{"compound": "GaYP2", "space_group": "P3m1, No. 156", "method": "PET-MAD-S 1.6+D3(BJ) (machine-learned potential)", "second-order elastic constant C11 [GPa]": 81.72, "second-order elastic constant C12 [GPa]": 41.13, "second-order elastic constant C13 [GPa]": 48.66, "second-order elastic constant C33 [GPa]": 124.7, "second-order elastic constant C44 [GPa]": -32.13}
{"compound": "Ag2InSn", "space_group": "P3m1, No. 156", "method": "SevenNet-0 (machine-learned potential)", "second-order elastic constant C11 [GPa]": 44.87, "second-order elastic constant C12 [GPa]": 48.47, "second-order elastic constant C13 [GPa]": 47.36, "second-order elastic constant C33 [GPa]": 79.56, "second-order elastic constant C44 [GPa]": 9.03}
{"compound": "KAl2Ga", "space_group": "F-43m", "system": "on the lattice of KIn2Ga", "method": "DFT-PBEsol", "second-order elastic constant C11 [GPa]": 23.26, "second-order elastic constant C12 [GPa]": 8.08}
{"compound": "rock-salt VO", "space_group": "Fm-3m", "method": "DFT (LDA)", "remark": "doubtful: the cell is unstable against strain in DFT", "second-order elastic constant C11 [GPa]": 578.9, "second-order elastic constant C12 [GPa]": 164.5, "second-order elastic constant C44 [GPa]": -72.85}